amorphous Si3N4 with 4.3×10¹⁴ cm⁻² NH2 and 4.3×10¹⁴ cm⁻² NH, reaction N-H* + MoCl5 → N-MoCl4* + HCl at a full inhibitor layer of 1,2-ethanedithiol (bound by ethanedithiol + NH2* → C2H5S2* + NH3; 3.4 per nm²), less one molecule per cell,, 1.16 nm² cell, gas at 10 Pa by transition-state theory on HSE06-D3(BJ)//r²SCAN+rVV10 (remark: not checked against measurements; an unconfirmed saddle; its edge-sharing tetrahedra may be unusually reactive; one patch of a glass that a learned potential made; the reference layer relaxed to a lower form; the slab has a lower form; with estimated vibrations) → log10(k/s⁻¹) from the adsorbed state at 400 °C 1.6
the reaction Ti(NH2)F* → Ti(HF)(NH)* on N/Ti-terminated TiN(100) by harmonic transition-state theory on rev-vdW-DF2 (remark: this method missed its lab check on barriers; probably too high; only an estimate, as no saddle converged; a reactant or product has no intact minimum) → log10 of the rate constant of the forward reaction in s⁻¹ at 200 °C -15.5, log10 of the rate constant of the forward reaction in s⁻¹ at 300 °C -10.1, log10 of the rate constant of the forward reaction in s⁻¹ at 400 °C -6.3
Σ3 (112) symmetric tilt grain boundary about the [1-10] axis in CsCl-type RuAl, with Si substituting for Al, 1.15 solute atoms per nm² by RPBE (remark: not checked against measurements; the solute's site lies off the boundary plane) → segregation energy relative to the equivalent site in bulk RuAl (negative if bound), most stable site 0.07 eV
Ga replacing In, plus added H, near the interface of an amorphous HfO2 layer on amorphous In2O3, 3.1 Å into the amorphous In2O3 from interface 1 by HSE (remark: one site in one model; not checked against measurements) → passivation reaction energy referenced to H2 molecules, with the Fermi level at mid-gap of amorphous In2O3 (negative = exothermic) -2.36 eV
amorphous Al2O3 film on a β-Ga2O3(-201) substrate, O atom (bonded to 2 Al at 1.77 to 1.78 Å and 1 Ga at 1.91 Å; 1.2 Å into the amorphous Al2O3 from the interface) in a stack by HSE (remark: one small model of the interface; the glass has partly ordered) → ground-state IAO charge of O -0.86 e
In segregated at the Σ9 (221)[1-10] symmetric tilt grain boundary in bcc Mo, one solute atom per 0.89 nm² by GGA-PBEsol (remark: only its sign in r2SCAN was checked against measurements) → Rice-Wang ΔW_sep per solute, no solute migration to a better surface site after cleavage (< 0 embrittling) -1.02 eV
clean W(110), reaction Mo(CO)6 → Mo(CO)6* (between the inhibitors) at a full inhibitor layer of (dimethylamino)trimethylsilane (bound by SiMe3(NMe2) → SiC5H14N* + ½ H2; 2.0 per nm²), 1.48 nm² cell, gas at 10 Pa by transition-state theory on r²SCAN+rVV10 (remark: not checked against measurements; from a constrained structure, not a true saddle; the inhibitors move aside, over an unknown barrier; the top may be a constrained point on the way into the layer; with estimated vibrations) → log10 of the first-order pre-exponential factor for reaction of the adsorbed species in s⁻¹ at 250 °C 10.4, log10(k/s⁻¹) from the adsorbed state at 250 °C 12.1
isolated neutral Ru–Au atom pair, lowest electronic state found by scalar-relativistic r²SCAN → highest occupied molecular orbital energy at a separation of 0.4 Å -4.13 eV, highest occupied molecular orbital energy at a separation of 0.45 Å -3.84 eV, highest occupied molecular orbital energy at a separation of 0.5 Å -4.60 eV, highest occupied molecular orbital energy at a separation of 0.6 Å -4.43 eV, highest occupied molecular orbital energy at a separation of 0.7 Å -4.72 eV, highest occupied molecular orbital energy at a separation of 0.8 Å -4.67 eV
S substituting for Si at the coincidence interface of B20 CoSi(001) with two sheets of graphene, substituting on the most compressed Si site, one solute atom per 0.77 nm², matched at 4:15 surface cells, rotated by 15°, graphene strained by 0.8% and -3% by r²SCAN+rVV10 (remark: not checked against measurements; an idealized interface, with no sites tried inside the graphene; may not be fully relaxed; the host has moments that may be an artifact; the interface was relaxed in a higher electronic state) → ΔE_seg from a substitutional site in bulk CoSi (negative = attractive) -0.27 eV
gaseous Rh(CH2CHCH2)3 by ωB97M-V//PBE0-D3(BJ) → spin multiplicity (2S + 1) of the lowest-energy spin state 1
(111) surface of silicon with every outermost atom terminated by a single hydrogen atom, etch step (*Si)GeF3 + H2O(g) → *SiH + GeF3(OH)(g) (H2O breaking the last Ge-Si back bond), 1.15 nm² cell by transition-state theory on HSE06-D3(BJ)//r²SCAN+rVV10 (remark: r2SCAN+rVV10 missed its lab check on barriers) → log10 of the reaction rate per free site in s⁻¹ from the gas phase at 1 Torr and 25 °C -32.2, log10 of the reaction rate per free site in s⁻¹ from the gas phase at 1 Torr and 250 °C -17.5, log10 of the reaction rate per free site in s⁻¹ from the gas phase at 1 Torr and 600 °C -9.4, decadic logarithm of the barrier-crossing rate constant in s⁻¹ from the adsorbed state at 25 °C -25.2, decadic logarithm of the barrier-crossing rate constant in s⁻¹ from the adsorbed state at 250 °C -9.2
gaseous SnCl(OEt), name: chloro(ethoxo)tin by ωB97M-V without VV10//ωB97X-D3(BJ) (remark: not checked against measurements) → mean electronic polarisability at zero frequency 12.5 Å3